Simulation summary

Task: estimate the r²SCAN+rVV10 result for WPaBaN4 [P4/nmm, tetragonal].
Answer: density ρ 9.81 g/cm3, decomposition energy (negative if stable) -36 meV/atom, atomisation energy per atom 6.60 eV per atom and total DOS at the Fermi energy 0.55 per eV per atom

Task: estimate the r²SCAN+rVV10 result for Sn4As2Se [R-3m, rhombohedral].
Answer: incompressibility 54 GPa